1. the Σ7 (321)[-111] symmetric tilt grain boundary in fluorite NiSi2: PBEsol + Landauer transport (remark: the same calculation in r2SCAN missed its lab check on pure metals' clean boundaries) AR 3.37 fΩ m², mean electron reflection probability 66.6 %, area-normalized Landauer conductance 0.1978 ×10¹⁵ S/m²
2. [1-210](30-34) symmetric tilt GB (tilt axis, then GB plane) in hcp Re: LAK + Landauer transport (remark: the same calculation in r2SCAN missed its lab check; may depend on the cell's size) AR 1.30 fΩ m², mean electron reflection probability 60.3 %, area-normalized Landauer conductance 0.4650 ×10¹⁵ S/m²
3. Σ25 (710)[001] symmetric tilt grain boundary in fcc Rh: LAK + Landauer transport (remark: the same calculation in r2SCAN missed its lab check) AR 0.254 fΩ m², mean electron reflection probability 37.8 %, area-normalized Landauer conductance 1.488 ×10¹⁵ S/m²
4. the CsCl-type NiAl(110) / 4 atomic planes of bcc W(110) / CsCl-type NiAl(110) junction, listed from the bottom up, matched at 4:6:4 surface cells, strained by up to 2.9%, each crystal's close-packed rows turned from the last one's by 16° then 16°: PBEsol + Landauer transport (remark: the same calculation in r2SCAN missed its lab check on sharp joins of pure metals; an idealized interface) AR 2.44 fΩ m², mean electron reflection probability 71.8 %, area-normalized Landauer conductance 0.2947 ×10¹⁵ S/m²
5. the CsCl-type NiAl(110) / 12.1 Cl atoms per nm² / CsCl-type NiAl(110) junction, listed from the bottom up, close-packed rows parallel: r²SCAN + Landauer transport (remark: this method missed its lab check on sharp joins of pure metals; an idealized interface; a lower structure may exist) AR 71.4 fΩ m², mean electron reflection probability 98.7 %, area-normalized Landauer conductance 0.01382 ×10¹⁵ S/m²
6. (114)[1-10] symmetric tilt grain boundary in θ-CuAl2: PBEsol + Landauer transport (remark: the same calculation in r2SCAN missed its lab check on pure metals' clean boundaries; may include another fault beside the boundary) AR 1.00 fΩ m², mean electron reflection probability 52.5 %, area-normalized Landauer conductance 0.5224 ×10¹⁵ S/m²
7. bcc Mo(110) / 7.2 F atoms per nm² / hcp Ru(0001) junction, bottom layer named first, 14:15 surface-cell coincidence, residual strain ≤ 1.4%, close-packed rows at 11° to those of the preceding crystal: PBEsol + Landauer transport (remark: the same calculation in r2SCAN missed its lab check on sharp joins of pure metals; an idealized interface) AR 1.09 fΩ m², 1 − T̄ for electrons incident from the lower Mo (T̄ = mean transmission probability) 54.5 %, mean probability of electron backscattering into the upper Ru for incidence from that side 66.5 %, area-normalized Landauer conductance 0.5547 ×10¹⁵ S/m²
8. Σ57 (227)[1-10] symmetric tilt grain boundary in fcc Cu: PBEsol + Landauer transport (remark: the same calculation in r2SCAN missed its lab check; a lower structure may exist) AR 0.0961 fΩ m², mean electron reflection probability 9.85 %, area-normalized Landauer conductance 1.025 ×10¹⁵ S/m²
9. the bcc W(110) / 3.5 C atoms per nm² / bcc W(110) junction, listed from the bottom up, close-packed rows parallel: PBEsol + Landauer transport (remark: the same calculation in r2SCAN missed its lab check on sharp joins of pure metals; an idealized interface) AR 0.554 fΩ m², mean electron reflection probability 33.0 %, area-normalized Landauer conductance 0.5963 ×10¹⁵ S/m²
10. L12 Al3Sc(111) / about 5 Å of melt-quenched TiN / L12 Al3Sc(111) junction, lowest in energy of 3 small cells sampled, bottom-to-top listing, close-packed rows in parallel, both electrodes aligned: LAK + Landauer transport (remark: the same calculation in r2SCAN missed its lab check on sharp joins of pure metals; a learned potential made the glass; the film has reacted with the leads) AR 4.87 fΩ m², mean electron reflection probability 72.4 %, area-normalized Landauer conductance 0.1488 ×10¹⁵ S/m²
11. Σ9 (114)[1-10] symmetric tilt grain boundary in CsCl-type RhAl: r²SCAN + Landauer transport (remark: this method missed its lab check on pure metals' clean boundaries) AR 3.65 fΩ m², mean electron reflection probability 62.3 %, area-normalized Landauer conductance 0.1703 ×10¹⁵ S/m²
12. the Σ3 (774)/(558)[1-10] asymmetric tilt grain boundary in bcc Ta: r²SCAN + Landauer transport (remark: this method missed its lab check; may depend on the cell's size; may not be converged) AR 1.08 fΩ m², mean electron reflection probability 65.1 %, area-normalized Landauer conductance 0.6006 ×10¹⁵ S/m²
13. B20 CoSi(001) / about 10 Å of melt-quenched TiN / B20 CoSi(001) junction, lowest-energy of 3 small samples, layers listed bottom to top, close-packed rows parallel: r²SCAN + Landauer transport (remark: this method missed its lab check on sharp joins of pure metals; a learned potential made the glass; the film is partly ordered; sensitive to the cell, as the crystal has few channels) AR 92.1 fΩ m², mean electron reflection probability 85.8 %, area-normalized Landauer conductance 0.009317 ×10¹⁵ S/m²
14. fcc Cu/CrB-type HfAl interface with (111)/(001) orientation, bottom layer named first, 19:6 surface-cell coincidence, residual strain ≤ 1.7%, close-packed rows at 10° to those of the preceding crystal: LAK + Landauer transport (remark: the same calculation in r2SCAN missed its lab check on sharp joins of pure metals; an idealized interface) AR 2.33 fΩ m², 1 − T̄ for electrons incident from the lower Cu (T̄ = mean transmission probability) 77.2 %, mean electron reflection probability for incidence from the upper HfAl 41.2 %, area-normalized Landauer conductance 0.2539 ×10¹⁵ S/m²
15. the Σ3 (110) twist grain boundary in fcc Al: PBEsol + Landauer transport (remark: the same calculation in r2SCAN missed its lab check) AR 0.360 fΩ m², mean electron reflection probability 34.3 %, area-normalized Landauer conductance 0.9522 ×10¹⁵ S/m²
16. Ru(0001)/HfN(001)/Ru(0001) heterostructure (hcp/B1/hcp, 4 atomic planes of HfN), stacking sequence from the bottom, 5:3:5 surface-cell match, coherency strain at most 2.3%, relative azimuthal rotation of close-packed rows between neighbours 14° then 14°: LAK + Landauer transport (remark: the same calculation in r2SCAN missed its lab check on sharp joins of pure metals; an idealized interface) AR 3.58 fΩ m², mean electron reflection probability 85.9 %, area-normalized Landauer conductance 0.2402 ×10¹⁵ S/m²